DFT results

Compound & Space group & Case & Method & Remark & Result \\
\hline
HfVN$_2$ & P4/mmm, no. 123 & AFM, alternating (110) planes & PBEsol & - & N(E) within ~0.4 eV of E$_F$ 0.650 states/eV per atom; highest spin magnetic moment among all atomic sites 1.109 Bohr magnetons; energy relative to the solution obtained from ferromagnetic initial spins -11.92 meV per V atom \\
Ru$_2$Co$_2$NiSi$_{10}$ & R3m, no. 160 & - & AM05 & - & N(E) within ~0.4 eV of E$_F$ 0.350 states/eV per atom \\
HfW$_3$Mo$_2$N$_6$ & C2/m, no. 12 & - & rev-vdW-DF2 & - & N(E) within ~0.4 eV of E$_F$ 0.376 states/eV per atom \\
HfNbO4 & I41md & - & PBE & - & N(E) within ~0.4 eV of E$_F$ 0.518 states/eV per atom \\
VMo$_2$NbO$_8$ & Pmmm, no. 47 & at p = 12 GPa & LDA & doubtful & N(E) within ~0.4 eV of E$_F$ 0.551 states/eV per atom \\
Cd$_3$Ag$_2$Cu$_7$ & P$\bar{4}$m2, no. 115 & at the lattice parameters of Au$_3$Ag$_2$Cu$_7$ & PBEsol & doubtful & N(E) within ~0.4 eV of E$_F$ 0.306 states/eV per atom \\
HfZrTaO$_6$ & P$\bar{3}$m1, no. 164 & P$\bar{3}$m1 ordering, 33% unlike pairs & PBE & doubtful & N(E) within ~0.4 eV of E$_F$ 0.462 states/eV per atom \\
HfSiCSn & P3m1, no. 156 & at the lattice parameters of GeSiCSn & PBE & - & N(E) within ~0.4 eV of E$_F$ 0.426 states/eV per atom \\